First-principles data

three-coordinated nitrogen with a neighboring niobium atom in a 2 nm HfO2 dielectric with a 1.6 nm SiO2 underlayer; PBEsol; equivalent oxide thickness: 2.05 nm